1. Cr₆InP in Pm-3: r2SCAN (remark: doubtful) bulk modulus B0 200 GPa